orthorhombic Ta4Pd3Pt3 intermetallic (space group Cmmm, orthorhombic); hybrid DFT (HSE06); incompressibility 227 GPa
IrNiSi (space group P42/mmc); GAM; incompressibility 211 GPa
rhombohedral rubidium gallium hydride (RbGaH) (space group R-3m, rhombohedral); MACE-MPA-0 (machine-learned potential) (remark: doubtful: it relaxed to a cell whose proportions differ from the given one's by over 8%); incompressibility 15 GPa
orthorhombic Hf2ZrVZn2Ga2 (space group C222, orthorhombic); DFT-PBEsol; incompressibility 128 GPa